DFT results

At the scalar-relativistic r²SCAN level, the vanadium–krypton neutral-atom pair in isolation (lowest of the calculated electronic states) shows a highest occupied molecular orbital energy at a separation of 2 Å of -2.57 eV, a highest occupied molecular orbital energy at a separation of 2.2 Å of -2.55 eV, a highest occupied molecular orbital energy at a separation of 2.4 Å of -2.58 eV, a highest occupied molecular orbital energy at a separation of 2.6 Å of -2.63 eV, a highest occupied molecular orbital energy at a separation of 2.8 Å of -2.67 eV and a highest occupied molecular orbital energy at a separation of 3 Å of -2.70 eV.
At the r²SCAN-D4//PBE0-D3(BJ) level, the gas-phase reaction cyclo[C(CH3)(SiH3)CHCHCHCH] → cyclo[C(CH2)CHCHCHCH] + SiH4 (remark: not checked against measurements) shows a reaction enthalpy at 298 K of 113.0 kJ/mol.
According to r²SCAN+rVV10//rev-vdW-DF2, the reaction CH2C(C)CH2* + O* → CH2C(C)CH* + OH* on Ru(10-11) (remark: not checked against measurements) has a ΔE_rxn (species adsorbed separately) of 0.39 eV.
At the PBEsol + Boltzmann transport with a constant mean free path level, LuPtP (P-6m2) (r2SCAN structure) (remark: the same calculation in r2SCAN missed its lab check; the lattice has imaginary phonons at 295 K in one or more functionals; a component's sign depends on the scattering that is assumed) shows a weak-field ordinary Hall coefficient at 295 K with the magnetic field along the a axis of 0.009 ×10⁻¹⁰ m³/C, a low-field ordinary Hall coefficient RH at 295 K for B ∥ c of 9.40 ×10⁻¹⁰ m³/C and an ordinary Hall effect (OHE) coefficient averaged over orientations at 295 K (weak field, negative for electrons) of 3.14 ×10⁻¹⁰ m³/C.
At the HSE06+rVV10 on r²SCAN+rVV10 geometries level, single Sr atom on freestanding monolayer h-BN with one N vacancy (remark: not checked against measurements) shows a through-layer migration barrier for an atom landing on the upper face, relative to its landing site of 6.28 eV and an energy barrier for penetration through the sheet from below, measured from the landing site of 6.28 eV.
At the rev-vdW-DF2 on r²SCAN+rVV10 geometries level, one H2 molecule in low-density non-crystalline SiO2 (single-cell bottleneck in a ring containing 10 silicon and 10 oxygen atoms, center-to-nearest-atom distance 2.84 Å in the pristine glass, closest approach 2.56 Å between H and O) (remark: not checked against measurements; the glass is a bond-switching model; the top is approximate, as no saddle converged) shows an energy barrier for permeation from the gas phase to the highest saddle point on the most favourable path through the glass of -0.06 eV and a diffusion activation energy ED (maximum along the most favourable pathway through the glass, measured from the most stable site) of 0.02 eV.
At the DFT-r2SCAN level, yttrium-doped wurtzite Al0.75Sc0.25N (4.17% of cation sites) (stress-free, one Al34Sc12Y2N48 SQS, homogeneous ferroelectric reversal along the path through the layered-hexagonal nonpolar reference) (remark: the same calculation in r2SCAN+rVV10 missed its lab check; real films switch at far lower fields) shows an ideal coercive field from the steepest point of the switching energy profile, forward of 19.0 MV/cm and an Ec,int from the path's maximum slope, backward direction of 18.2 MV/cm.
According to DFT-r2SCAN, an O atom (of a hydroxyl; neighbours In at 2.25 Å (which has 5 O), In at 2.31 Å (5 O), In at 2.50 Å (5 O); H at 0.973 Å; 0.97 Å from the defect) at interstitial H (charge -1; as a hydroxyl; nearest metals In at 2.6 Å, Zn at 2.6 Å, In at 2.6 Å, Zn at 2.7 Å and In at 2.9 Å) in amorphous In-Zn oxide (In:Zn = 1:1) (remark: such values missed their lab check; a learned potential made the glass; it may ionize in a larger cell; metals trap two of the electrons, and in HSE06 such forms are almost never as stable as charge +1) has a ¹⁷O quadrupole coupling constant (C_Q) of -6.24 MHz and an electric field gradient asymmetry parameter of 0.46.
According to DFT-r2SCAN, a Ga atom (bonded to 5 O; 3.45 Å from the defect) at an O vacancy (charge 0; the missing O was bonded to 3 In and 1 Zn; nearest metals Zn at 1.7 Å, In at 1.8 Å, In at 2.6 Å, In at 3.1 Å and In at 3.3 Å) in amorphous InGaZnO4 generated with a cooling rate of 3 K/ps (remark: such values missed their lab check; a learned potential made the glass) has a gallium-71 quadrupolar coupling C_Q of 17.4 MHz and an electric field gradient asymmetry parameter of 0.29.
At the ωB97X-D3(BJ) level, gaseous ZrBr⁺ (triplet, cation of: zirconium monobromide) shows a vibrational zero-point energy of 0.021 eV and a vibrational wavenumber in the harmonic approximation of 344 cm⁻¹.
According to TASK on r²SCAN+rVV10 geometries, tantalum-doped 2H-MoSe2 (P63/mmc) at a doping level of 6.7×10²⁰ atoms/cm³ (4.17% Mo-site substitution) (bulk layered material, ordered neutral dopants, lattice constants fixed at pristine r2SCAN+rVV10 values, SOC neglected) (remark: the same calculation in HSE06 missed its lab check) has an optical (conductivity) effective mass of holes in the c direction (undoped host, RBA, same carrier density) of 1.22 m0 and a m_opt,⊥c of the pristine host under rigid-band hole doping to the same carrier concentration of 0.854 m0.
According to DD-r²SCAN, an O dopant on a N site complexed with an Al vacancy defect in wurtzite aluminum nitride (ground-state configuration in each charge state) (remark: not checked against measurements) has a V_rel (q = -2, EF = VBM) of 3.5 Å^3, an Ω_rel for q = -2 with EF at the conduction-band minimum of -10.6 Å^3, a rate of change of the formation energy with equibiaxial tensile strain in (001), charge -2, Fermi level at the top of the valence band of -340 meV/%, a strain sensitivity of the defect formation energy under [100] uniaxial tensile stress, signed minimum over orientations (q = -2, Fermi level at VBM) of -127 meV/% and a maximum strain derivative of the defect formation energy over orientations, uniaxial tension along [100], charge state -2, Fermi level at the VBM of -109 meV/%.
According to r²SCAN+rVV10, an antiparallel bilayer of BN with its upper layer shifted 1/6 of the cell's long diagonal from Ab Ac stacking (sites lettered from the bottom, anions in capitals, Ab Ba is at 1/3) (remark: not checked against measurements) has an energy relative to Ab Ba stacking of 13.46 meV per unit cell and an interlayer spacing d (between the facing atomic planes) of 3.427 angstrom.
At the DFT-HSE06 level, N≡Ge3 in place of •Ge≡Ge3 near the (001) Ge/Al2O3 interface (0.3 Å deep in Ge, interface 1, top Al2O3/Ge(001) interface) (remark: one site in one model; includes a wider rearrangement of the stack; not checked against measurements) shows a passivation reaction energy (negative if exothermic) exchanging atoms with N2 molecules and Ge (Fermi level at mid-gap of Ge) of 1.84 eV.
According to r²SCAN on PBEsol geometries, Al lattice sites left vacant at random in Al3Os2 (I4/mmm) (defect-to-lattice-site ratio 6.0:100, corresponding to 10% of the aluminum positions) has an approximate Al share of the projected DOS at the Fermi level of 3 % and an approximate Os share of the projected DOS at the Fermi level of 97 %.
At the HSE06 ΔSCF on r²SCAN+rVV10 geometries level, a C atom (bonded to 3 H and N; one of 8 alike) of intact adsorbed Ti(NMe2)4 on bare MgO(100) (coverage 0.71 per nm²) (remark: its lab check passed, but had no case like this) shows a BE(C 1s) relative to E_vac of the surface prior to adsorption (single-line experimental calibration) of 290.13 eV.